Formula	Functional	Remark	Adsorption energy from the free atom (negative if bound) [eV]
lone Al atom adsorbed on Ta(110) with both in-plane lattice constants expanded by 3%	DFT-PBEsol	the same calculation in r2SCAN+rVV10 missed its lab check on metal adatoms	-4.005